Computed values

RPBE run on GeSSe, isolated sheet finished: formation energy = -0.10 eV per atom
mBJ run on magnesium titanate [P4mm, #99] (remark: doubtful) finished: mean electron effective mass = 1.42 electron masses
DFT (PBEsol) run on GdYTe2 [P-6m2], +2.4% biaxial strain in the (11-20) plane finished: lattice constant a = 4.115 Å, lattice constant c = 8.250 Å, density = 7.031 g/cm³, mean distance to the nearest neighbour = 3.112 Å, shortest distance from Te to its first shell of neighbours = 3.103 Å, longest distance from Te to its first shell of neighbours = 3.159 Å
DFT (PBE) run on MnNiZn2 [P4/mmm, #123] finished: net magnetic moment = 0.76 μB per atom
DFT (PBEsol) run on sphalerite zinc selenide, +1.2% (001) biaxial strain finished: mean electron effective mass = 0.09 electron masses [experimental value: unstrained ZnSe (zincblende, F-43m): electron mass = 0.14 m_e]
r2SCAN+D3(BJ) run on tin disulfide [I-42d, #122] finished: formation energy = -0.48 eV per atom [experimental value: SnS2 (P-3m1): formation enthalpy = -40 kcal/mol (298 K)]
MACE-MPA-0 (machine-learned potential) run on Hf2ZrNb2N5 [R-3m, #166], -1% (0001) biaxial strain finished: energy relative to the unstrained cell = 2.397 meV/atom, mean in-plane stress, positive in tension = -3.377 GPa
DFT (PBEsol) run on ScAl2N3 [P3m1], on the lattice of GaAl2N3 (remark: without LO-TO splitting) finished: highest zone-center phonon frequency = 847 cm⁻¹